First-principles data

Within PBEsol, monoclinic ordered W0.2Mo0.8As0.8P0.2 (No. 8) (+2.4% biaxial strain in the (001) plane) is found to have a density of states within about 0.2 eV of the Fermi energy of 0.458 states/eV per atom, a ΔE vs. the undeformed cell of 22.72 meV atom⁻¹ and a mean biaxial stress (tension positive) of 9.445 GPa.
rhombohedral Sb (No. 166) (-2% biaxial strain in the (0001) plane) was studied in r2SCAN+D3(BJ) (remark: doubtful), where its density of states within about 0.2 eV of the Fermi energy equals 0.148 states/eV per atom.